Q: What does HSE06 on r²SCAN geometries give for a Ga atom (bonded to 5 O; 3.50 Å from the defect) at interstitial H (charge -1; as H on metal; nearest metals In at 1.8 Å, Zn at 2.0 Å, Ga at 2.9 Å, Ga at 3.0 Å and Ga at 3.2 Å) in amorphous InGaZnO4 (a-InGaZnO4) (remark: such values missed their lab check; a learned potential made the glass; usually not the lowest form at this charge; includes a lasting rearrangement of the glass)?
A: The quadrupole coupling C_Q of ⁷¹Ga is 23.5 MHz.